[optB88-vdW] titanium aluminum carbide TiAlC2 (P3m1, trigonal), in the unit cell of WAlC2: net magnetic moment μ = 0.0 μB per atom
[vdW-DF-cx] niobium molybdenum sulfide Nb3MoS8 (R3m, rhombohedral), +3% biaxial strain parallel to (0001), zero out-of-plane strain: electronic DOS in a window of about ±0.4 eV centered on the Fermi energy = 0.722 states/eV per atom
[PBEsol] strontium calcium silver antimonide SrCaAgSb (F-43m, cubic): heat of formation = -0.7 eV per atom
[r2SCAN+D4] ordered AlP0.4As0.6 (I-4m2, tetragonal), under 1.5 GPa pressure: cell volume per atom = 21 Å3/atom
[PBEsol] Y2CuGa3 intermetallic (Cm, monoclinic): average Cu-site bond length (10 nearest neighbors) = 2.867 angstrom
[PBEsol] ZnTlAlS3Te (P1, triclinic): hole effective mass (harmonic mean over directions) = 0.232 mₑ, Hill-averaged shear modulus G_H = 18.67 GPa, VRH Young's modulus = 48.39 GPa, highest phonon frequency at q = 0 for the cell used in the calculation = 420.2 1/cm, Poisson's ratio (Voigt–Reuss–Hill average) = 0.296, longitudinal wave velocity of the polycrystalline aggregate = 3.585 km s⁻¹
[PBEsol] strontium tin nitride SrSnN2 (I-42d, tetragonal): wavenumber of the lowest-lying optical phonon at the Brillouin zone centre (negative if imaginary) = 113.3 1/cm
[PBEsol] zirconium silicide ZrSi (Fm-3m, cubic): electronic DOS in a window of about ±0.2 eV centered on the Fermi energy = 0.248 states/eV per atom, mean carrier speed at the Fermi energy = 4.484 10⁵ m/s, Hill-averaged shear modulus G_H = 48.07 GPa, VRH Young's modulus = 127.4 GPa, C11 = 291.3 GPa, C12 = 36.27 GPa
[HSE06] CrRh4CuGa2 intermetallic (P4/mmm, tetragonal): cell volume per atom = 13 Å3/atom
[r2SCAN-L] Ca2Y4SO7 (R3m, rhombohedral) (remark: doubtful): hole effective mass (harmonic mean over directions) = 1.589 mₑ
[r2SCAN+SOC] ZrPt2 (Immm), on the lattice of NbPt2: electronic DOS in a window of about ±0.2 eV centered on the Fermi energy = 0.473 states/eV per atom, mean carrier speed at the Fermi energy = 6.094 10⁵ m/s
[vdW-DF-C09] Ga4TeSeS2 (Cm, monoclinic), +1% (100) biaxial strain: cell volume per atom = 25 Å3/atom